Q: What does DFT-PBEsol give for As at the Ge position (As_Ge) (4-fold site) in SrAu2Ge2 [Cmme] (substituted fraction x = 1/12) (remark: doubtful)?
A: The energy of substitution is 0.01 eV.

Q: What does DFT-r2SCAN give for Cd substituting for In (next to 3 As and 1 Sb) in In3GaAsSb3 [R3m] (1 in 12)?
A: The energy of substitution is 0.53 eV.

Q: What does r2SCAN+D3(BJ) give for Te substituting for S (site 2 of 2) in 4H-SnS2 [P63mc] (1 in 16)?
A: The energy of substitution is 1.02 eV.

Task: estimate the DFT-r2SCAN result for P at the Se position (P_Se) (site 5 of 5) in SnGe5SSe5 [Pm] (substituted fraction x = 1/10).
Answer: energy of substitution 0.88 eV